Computed values

| formula | case | method | length of the newly formed Ge-Si bond in the product [Å] | length of the newly formed H-Si bond in the product [Å] |
|---|---|---|---|---|
| Si(001)-(2×1):H surface, apart from the reacting sites | reaction GeH4(g) → GeH3* + H* (dissociative adsorption) at the two atoms of one dimer (bare Si and bare Si), cell cross-section 2.36 nm² parallel to the surface | r2SCAN+rVV10 | 2.38 | 1.49 |